compound & system & theory & remark & estimated outward kinetic energy of the ejected Mo atom after a recoil of 6.766 eV [eV] & estimated outward kinetic energy of the ejected Mo atom after a recoil of 9.226 eV [eV] \\
\hline
adsorbate-free Mo(100) & recoil ejection of Mo from the surface, kick along the outward normal to the Mo atom, which has 9 Mo-Mo bonds to the surface and is outermost, 0.79 nm² cell at 0 K & r²SCAN molecular dynamics & not checked against measurements & 0.20 & 2.72 \\